Computed values

compound & space group & method & calculated bandgap [eV] \\
\hline
monoclinic C4 Cl6 & C2/m, No. 12 & r²SCAN & 4.77 \\